Simulation summary

At the MACE-MPA-0 (machine-learned potential) level, vanadium aluminum carbide MAX phase (-0.5% biaxial strain in the (11-20) plane) (remark: without LO-TO splitting) shows a top optical phonon of 535 cm⁻¹. According to HSE, MgHg2O3 in #156 has a computed band gap of 0.00 eV. At the r²SCAN level, LiRuAs in #189 shows a density of states within about 0.2 eV of the Fermi level of 0.299 states/eV per atom. At the optB86b-vdW level, Sn4AsSbBr2 in #10 shows a computed band gap of 0.00 eV. According to GGA-PBEsol, Ba2HfPdO6 in #225 has a shear modulus (Hill average) of 102.0 GPa, a Young's modulus (Hill average) of 255.3 GPa, an elastic constant C11 of 345.2 GPa, an elastic constant C12 of 84.61 GPa and an elastic constant C44 of 86.46 GPa. At the HSE06+D3(BJ) level, Sr2H4SeS3 in #8 (remark: without LO-TO splitting) shows a top optical phonon of 2714 cm⁻¹. At the PET-OMat-S (machine-learned potential) level, eta-manganese(II) nitride in #139 (-2.4% uniaxial strain along [001], other dimensions held) shows a highest zone-centre vibration of the computed cell of 594.3 cm⁻¹. At the BEEF-vdW level, Ga2AlP2N in #44 shows a mean electron mass of 0.16 electron masses. At the r²SCAN level, FeInF6 in R-3 (remark: not the ground state; without LO-TO splitting) shows a top optical phonon of 612 cm⁻¹. According to HSE, WRuCoIr in #47 (remark: without LO-TO splitting) has a top optical phonon of 244 cm⁻¹. According to MACE-MPA-0 (machine-learned potential), K2PbSe2O8 in #166 has a volume of 16.4 Å³ per atom. At the r²SCAN level, Zn3CdO2S2 in C2 (+3% biaxial strain in the (001) plane) (remark: doubtful) shows a mean electronic relative permittivity of 5.443 and a long-wavelength refractive index (mean over directions) of 2.333. According to GGA-PBEsol, BeSe (beryllium selenide) in #136 has a lowest optical phonon at the zone centre (negative if imaginary) of 36.75 cm⁻¹, a mean lattice thermal conductivity at 300 K of 39.06 W/(m K), a lattice thermal conductivity across the c axis at 300 K of 31.77 W/(m K), a lattice thermal conductivity along the c axis at 300 K of 53.66 W/(m K) and a mean lattice thermal conductivity at 300 K with a single isotope of each element of 51.07 W/(m K). At the r2SCAN+D3(BJ) level, Ga6Se5S in #8 shows a volume of 24.1 Å³ per atom. According to r²SCAN, ordered Ga0.5Al0.5P in #122 has a volume of 20.4 Å³ per atom. At the OFR2 level, LaNi2Ag3 in P6/mmm shows a volume of 17.7 Å³ per atom. At the r²SCAN level, NbCoNiSi2 in #119 shows a net moment of 0.22 μB per atom. According to HSE, GaAl2BP4 in #160 (on the lattice of GaAl2BAs4) has a computed band gap of 1.39 eV. According to r²SCAN, FeAl (iron monoaluminide) in #63 has a lowest optical phonon at the zone centre (negative if imaginary) of 125.0 cm⁻¹. According to PET-MAD-S 1.6 (machine-learned potential), Sr2ZnCuAs2 in P-6m2 has a shear modulus (Hill average) of 33.72 GPa, a Young's modulus (Hill average) of 83.06 GPa, an elastic constant C11 of 110.2 GPa, an elastic constant C12 of 33.65 GPa, an elastic constant C13 of 29.16 GPa and an elastic constant C33 of 71.01 GPa. At the r²SCAN level, Pt2Te in P63/mmc shows a volume of 19.6 Å³ per atom. At the GGA-PBEsol level, TlIn3H4Te4 in #1 shows a hole mass (harmonic mean over directions) of 2.566 m_e. At the PET-OMat-S (machine-learned potential) level, Ta2Cr in #129 shows a shear modulus (Hill average) of 34.84 GPa, a Young's modulus (Hill average) of 98.72 GPa, an elastic constant C11 of 265.1 GPa, an elastic constant C12 of 174.7 GPa, an elastic constant C13 of 169.4 GPa and an elastic constant C33 of 230.2 GPa. At the HSE level, Nb4GeSn3 in P-43m shows an energy of formation of 1.29 eV per atom. According to MACE-MPA-0+D3(BJ) (machine-learned potential), ordered AgSn0.5Ge0.5Br3 in #146 has a volume of 29.3 Å³ per atom. At the r2SCAN+D3(BJ) level, Ba2InO3Br in #129 (+2% biaxial strain in the (001) plane) shows an energy relative to the unstrained cell of 7.353 meV/atom and a mean in-plane stress, positive in tension of 2.887 GPa. At the TASK level, Ag2HgPbS2TeSe in #1 shows a density of states within about 0.2 eV of the Fermi level of 0.120 states/eV per atom. According to PET-OMat-S (machine-learned potential), NiCu2In in #123 has a shear modulus (Hill average) of 45.02 GPa, a Young's modulus (Hill average) of 121.1 GPa, an elastic constant C11 of 161.6 GPa, an elastic constant C12 of 124.3 GPa, an elastic constant C13 of 106.3 GPa and an elastic constant C33 of 172.0 GPa. According to HSE, NbCr2C2N in #38 has a volume of 8.9 Å³ per atom. According to WC, SrSnSSe in #25 (remark: doubtful: the gap is so narrow that the bands may be inverted) has a hole mass (harmonic mean over directions) of 0.072 m_e. At the PET-OMat-S (machine-learned potential) level, CuRhPt2Al4 in #99 shows a lowest optical phonon at the zone centre (negative if imaginary) of 58.25 cm⁻¹. According to r²SCAN, NaLuPo2 in R-3m has a lattice constant a of 4.454 Å, a lattice constant c of 23.09 Å, a density of 7.733 g/cm³, a mean distance to the nearest neighbour of 3.170 Å and a mean distance from Po to its 6 nearest neighbours of 3.214 Å.